Calculated properties

YMg14Si [Amm2] by DFT-r2SCAN → avg. Bader vol. (Y) 21.5 Å3, avg. Bader vol. (Mg) 18.7 Å3, avg. Bader vol. (Si) 44.5 Å3
MgZr2As2 [P4/mbm] by DFT-r2SCAN → avg. Bader vol. (Mg) 9.8 Å3, avg. Bader vol. (Zr) 16.3 Å3, avg. Bader vol. (As) 27.4 Å3
BiPdCl6 [C2/m] by r²SCAN+rVV10 → avg. Bader vol. (Bi) 21.4 Å3, avg. Bader vol. (Pd) 13.9 Å3, avg. Bader vol. (Cl) 30.4 Å3
ZnMnF6 [R-3] by r²SCAN+U → avg. Bader vol. (Zn) 8.3 Å3, avg. Bader vol. (Mn) 6.2 Å3, avg. Bader vol. (F) 13.2 Å3
LiGa4VO8 [C2/m] by r²SCAN+U → avg. Bader vol. (Li) 2.7 Å3, avg. Bader vol. (Ga) 7.8 Å3, avg. Bader vol. (V) 7.7 Å3, avg. Bader vol. (O) 12.2 Å3
Ir2ZnIn [P4/mmm] by DFT-r2SCAN → avg. Bader vol. (Ir) 18.7 Å3, avg. Bader vol. (Zn) 9.9 Å3, avg. Bader vol. (In) 13.1 Å3
Ag(BF4)2 [C2/m] by r²SCAN+rVV10 → avg. Bader vol. (Ag) 15.1 Å3, avg. Bader vol. (B) 1.0 Å3, avg. Bader vol. (F) 13.2 Å3
La2Co2In [Pbam] by DFT-r2SCAN → avg. Bader vol. (La) 23.6 Å3, avg. Bader vol. (Co) 19.6 Å3, avg. Bader vol. (In) 31.8 Å3
Nb3VSe8 [R-3m] by r²SCAN+rVV10 → avg. Bader vol. (Nb) 13.2 Å3, avg. Bader vol. (V) 10.3 Å3, avg. Bader vol. (Se) 27.4 Å3
FeTe [Cmme] by r²SCAN+rVV10 → avg. Bader vol. (Fe) 14.1 Å3, avg. Bader vol. (Te) 36.2 Å3
HoRhZn [Pnma] by DFT-r2SCAN → avg. Bader vol. (Ho) 16.0 Å3, avg. Bader vol. (Rh) 23.3 Å3, avg. Bader vol. (Zn) 15.5 Å3
C2H12Br4HgN2O [P21/m] by r²SCAN+rVV10 → avg. Bader vol. (N) 12.3 Å3, avg. Bader vol. (H) 3.8 Å3, avg. Bader vol. (Hg) 24.1 Å3, avg. Bader vol. (C) 8.0 Å3, avg. Bader vol. (O) 18.9 Å3, avg. Bader vol. (Br) 37.2 Å3
C2H8AsNO3 [P21] by r²SCAN+rVV10 → avg. Bader vol. (C) 7.6 Å3, avg. Bader vol. (H) 4.4 Å3, avg. Bader vol. (As) 19.7 Å3, avg. Bader vol. (O) 15.8 Å3, avg. Bader vol. (N) 13.5 Å3
C6H4BaN2O5 [P-1] by r²SCAN+rVV10 → avg. Bader vol. (Ba) 23.7 Å3, avg. Bader vol. (C) 9.0 Å3, avg. Bader vol. (O) 15.5 Å3, avg. Bader vol. (N) 10.5 Å3, avg. Bader vol. (H) 6.0 Å3
Nb18P3O50 [P1] by DFT-r2SCAN → avg. Bader vol. (Nb) 9.5 Å3, avg. Bader vol. (P) 6.3 Å3, avg. Bader vol. (O) 15.1 Å3
HfVO4F [C2/m] by DFT-r2SCAN → avg. Bader vol. (Hf) 9.6 Å3, avg. Bader vol. (V) 7.6 Å3, avg. Bader vol. (O) 14.7 Å3, avg. Bader vol. (F) 14.1 Å3
La2Pt4GeAs3 [P-4m2] by DFT-r2SCAN → avg. Bader vol. (La) 21.1 Å3, avg. Bader vol. (Pt) 21.6 Å3, avg. Bader vol. (Ge) 15.7 Å3, avg. Bader vol. (As) 17.5 Å3
Rh14IrZn [Amm2] by DFT-r2SCAN → avg. Bader vol. (Rh) 13.9 Å3, avg. Bader vol. (Ir) 15.8 Å3, avg. Bader vol. (Zn) 9.9 Å3
Tl4SrBr6 [R-3c] by r²SCAN+rVV10 → avg. Bader vol. (Tl) 32.8 Å3, avg. Bader vol. (Sr) 18.2 Å3, avg. Bader vol. (Br) 38.1 Å3
Au2TiSn [P4/mmm] by DFT-r2SCAN → avg. Bader vol. (Au) 21.2 Å3, avg. Bader vol. (Ti) 11.2 Å3, avg. Bader vol. (Sn) 19.9 Å3
TiVFe2 [Fm-3m] by DFT-r2SCAN → avg. Bader vol. (Ti) 9.8 Å3, avg. Bader vol. (V) 11.3 Å3, avg. Bader vol. (Fe) 15.7 Å3
Pd2ZrAl [P63/mmc] by DFT-r2SCAN → avg. Bader vol. (Pd) 22.8 Å3, avg. Bader vol. (Zr) 14.1 Å3, avg. Bader vol. (Al) 8.6 Å3
Ni6In2N [P4/mmm] by DFT-r2SCAN → avg. Bader vol. (Ni) 11.6 Å3, avg. Bader vol. (In) 15.0 Å3, avg. Bader vol. (N) 7.9 Å3
Ti4Cr2Ge5 [Ibam] by DFT-r2SCAN → avg. Bader vol. (Ti) 11.0 Å3, avg. Bader vol. (Cr) 11.7 Å3, avg. Bader vol. (Ge) 19.9 Å3
ScCoAl [Pnma] by DFT-r2SCAN → avg. Bader vol. (Sc) 11.7 Å3, avg. Bader vol. (Co) 24.4 Å3, avg. Bader vol. (Al) 12.0 Å3
C20H15BrO3S [P21] by r²SCAN+rVV10 → avg. Bader vol. (C) 10.0 Å3, avg. Bader vol. (H) 6.4 Å3, avg. Bader vol. (O) 15.7 Å3, avg. Bader vol. (S) 27.9 Å3, avg. Bader vol. (Br) 36.2 Å3
Na2NpTeO7 [Ama2] by DFT-r2SCAN → avg. Bader vol. (Na) 8.7 Å3, avg. Bader vol. (Np) 14.1 Å3, avg. Bader vol. (Te) 8.4 Å3, avg. Bader vol. (O) 15.2 Å3
KTlBeCl4 [P21/m] by r²SCAN+rVV10 → avg. Bader vol. (K) 20.0 Å3, avg. Bader vol. (Tl) 31.3 Å3, avg. Bader vol. (Be) 1.8 Å3, avg. Bader vol. (Cl) 31.1 Å3
Nb5W5Mo2 [C2/m] by DFT-r2SCAN → avg. Bader vol. (Nb) 14.7 Å3, avg. Bader vol. (W) 18.5 Å3, avg. Bader vol. (Mo) 16.6 Å3
Sn3GeSe4 [Pm] by r²SCAN+rVV10 → avg. Bader vol. (Sn) 23.9 Å3, avg. Bader vol. (Ge) 20.7 Å3, avg. Bader vol. (Se) 29.4 Å3
BaSm2FeS5 [I4/mcm] by DFT-r2SCAN → avg. Bader vol. (Ba) 25.6 Å3, avg. Bader vol. (Sm) 17.3 Å3, avg. Bader vol. (Fe) 12.3 Å3, avg. Bader vol. (S) 26.5 Å3
Sc6AsS5 [C2/m] by DFT-r2SCAN → avg. Bader vol. (Sc) 10.8 Å3, avg. Bader vol. (As) 28.2 Å3, avg. Bader vol. (S) 25.0 Å3